ordered Sn0.75Ge0.25S0.25Se1.75, nanosheet
functional: DFT (PBE)
remark: doubtful
EA: 5.36 eV

MoTe2, nanosheet, uniaxial ΔL/L_0 = +4.5% along the in-plane direction orthogonal to a shortest lattice vector
functional: DFT (PBEsol)
EA: 3.91 eV

SnS, sheet, on the lattice of SnSe
functional: DFT (PBEsol)
EA: 3.53 eV

In2S3, nanosheet, in the Sb2S3 lattice
functional: DFT (LDA)
EA: 4.56 eV